DFT results

Calculations on a Ni atom occupying a Pt lattice site in A15 Nb₃Pt [Pm3̄n, cubic] (site fraction 1/8) with r²SCAN+rVV10 yield a substitution energy of 1.55 eV.
Calculations on an Y atom occupying a Hf lattice site in hexagonal Hf₂S [P6₃/mmc, hexagonal] (site fraction 1/16) with DFT-r2SCAN yield a substitution energy of -0.07 eV.
With DFT-HSE06, we obtain for Ti substituting for Ta in TaW2Mo3 [P4/mmm] (1 in 4) (remark: doubtful) a substitution energy of 0.05 eV.
With BLYP+D3(BJ)-ATM, we obtain for a B atom occupying a Ge lattice site in cubic Ge₃P₄ [P4̄3m, cubic] (site fraction 1/24) a substitution energy of 0.66 eV.